## surface reaction SiClI₃(ads) → SiI₃(ads) + Cl(ads) on C49-TiSi₂(021) with Si termination (lattice parameters a < c < b)
optB88-vdW//rev-vdW-DF2 results
remark: not checked against measurements; the surface itself rearranges; an adsorbate has partly split
reaction energy with each species adsorbed separately: -1.40 eV

## two-atom system of uncharged La and Hf in free space, spin-polarized (unrestricted), lowest state found
scalar-relativistic LDA results
remark: unlike r2SCAN's
number of excess majority-spin electrons at a distance of 0.7 Å: 3

## an isolated pair of neutral Ar and V atoms, lowest electronic state found, classical scattering by the repulsive part of the potential, by centre-of-mass energy
scalar-relativistic MP2 results
remark: not checked against measurements
transport cross section at 100 eV: 3.34 Å²
transport cross section at 300 eV: 1.91 Å²
transport cross section at 1000 eV: 0.942 Å²
transport cross section at 3000 eV: 0.429 Å²

## β-ZrF₄(100) slab, reaction Zr(hfac)* + 3 F* → Zr vacancy + ZrF3(hfac)(g) at a top Zr atom (originally bonded to 6 F), A = 1.54 nm² per surface cell
HSE06-D3(BJ)//r2SCAN+rVV10 results
remark: not checked against measurements
E_des of the etch product: 3.61 eV